Computed values

Pb2Mg2SSe3 in P4mm | GGA-PBEsol | lowest zone-centre optic mode frequency (negative when imaginary): 32.39 cm⁻¹
W4Nb5 in P-3m1 | SG4 | density of electronic states g(E) within roughly 0.2 eV on either side of the Fermi level: 0.710 states/eV per atom
Hf2FeCo6 in C2/m, +1% biaxial strain in the (010) plane | PET-OMat-S (machine-learned potential) | atomic volume: 13 Å³/atom
C6H14CuN4O12 in P-1 | rVV10 | maximum spin magnetic moment on a single atom: 0.663 μ_B
Li2BeSi in F-43m | WC | ΔEf: -0.2 eV per atom
Ti2Ag in I4/mmm | SevenNet-l3i5 (machine-learned potential) | atomic volume: 17 Å³/atom
Ge3Sn2SeTe4 in Imm2, +1% biaxial strain in the (001) plane | HSE | computed Eg (direct): 0.316 eV | strain energy per atom: 1.711 meV per atom | mean in-plane stress (negative in compression): 0.972 GPa
rock-salt SnSb in Fm-3m | r²SCAN | density of electronic states g(E) within roughly 0.2 eV on either side of the Fermi level: 0.389 states/eV per atom | average electron speed at the Fermi level: 14.43 10⁵ m/s | modulus of rigidity (Hill average): 30.36 GPa | Hill-averaged Young's modulus: 77.48 GPa | Poisson's ratio (Hill): 0.276 | aggregate compressional wave velocity VP: 3.772 km s⁻¹
Hf2MoIn in P4/mmm | GGA-PBEsol | θD from the mean sound velocity: 273.6 K
Ni6CuAgGa4 in I4/mmm, +3% biaxial strain in the (100) plane, other dimensions held | GGA-PBEsol | density of electronic states g(E) within roughly 0.4 eV on either side of the Fermi level: 0.538 states/eV per atom | strain energy per atom: 24.21 meV per atom | mean in-plane stress (negative in compression): 9.882 GPa
MnCoB2 in Pmc21, at 4 GPa | HSE (remark: doubtful: the cell isn't fully relaxed) | density of electronic states g(E) within roughly 0.2 eV on either side of the Fermi level: 0.235 states/eV per atom | spin polarization around the Fermi energy: -15.96 % | maximum spin magnetic moment on a single atom: 3.352 μ_B
CaWAs3 in C2/m | r²SCAN | density of electronic states g(E) within roughly 0.2 eV on either side of the Fermi level: 0.383 states/eV per atom
Ba2LuWO6 in P4/mmm, P4/mmm order with 33% unlike pairs | MS0 | density of electronic states g(E) within roughly 0.4 eV on either side of the Fermi level: 0.269 states/eV per atom
bromellite (BeO), +1.8% shear strain between [11-20] and [1-100] | HSE | average nearest-neighbor distance ⟨dNN⟩: 1.635 Å | shortest bond length from O to its first coordination sphere: 1.635 Å | largest O–ligand distance in the first coordination shell: 1.649 Å
TaMoCo in P3m1 | r²SCAN | density of electronic states g(E) within roughly 0.2 eV on either side of the Fermi level: 0.838 states/eV per atom | average electron speed at the Fermi level: 3.526 10⁵ m/s | spin polarization around the Fermi energy: -16.47 % | maximum spin magnetic moment on a single atom: 1.658 μ_B
TiW2CrN2 in P4mm | optB88-vdW (remark: doubtful: it includes the strain energy of another functional's geometry) | ΔEf: -0.9 eV per atom
Mg4La4N4SO3 in Cm, +3% biaxial strain in the (001) plane | HSE | computed Eg: 1.8 eV
CsRbPtH4 in I-4m2 | HSE (remark: doubtful) | harmonic average of the effective mass of holes over crystal directions: 7.157 m₀
HfTiRhAu3 in P4mm | LDA | density of electronic states g(E) within roughly 0.2 eV on either side of the Fermi level: 0.754 states/eV per atom
NbPt2S4Se2 in C2/m, at 4.5 GPa | rev-vdW-DF2 | atomic volume: 19 Å³/atom
VO in F-43m | r²SCAN (remark: not the ground state) | density of electronic states g(E) within roughly 0.4 eV on either side of the Fermi level: 0.466 states/eV per atom | spin polarization around the Fermi energy: 2.76 % | maximum spin magnetic moment on a single atom: 1.818 μ_B
Pb7SnS6Se2 in C2/m, -0.5% biaxial strain in the (100) plane | r²SCAN | atomic volume: 27 Å³/atom
Mn6CO2 in P-31m, at 10 GPa | r²SCAN (remark: doubtful) | modulus of rigidity (Hill average): 59.91 GPa | Hill-averaged Young's modulus: 160.0 GPa | C11: 273.1 GPa | C12: 133.3 GPa | C13: 110.8 GPa | C33: 219.8 GPa
C5H5BO4 in P2_1/c, -2.4% biaxial strain in the (001) plane | DD-RSH-CAM | computed Eg (direct): 5.268 eV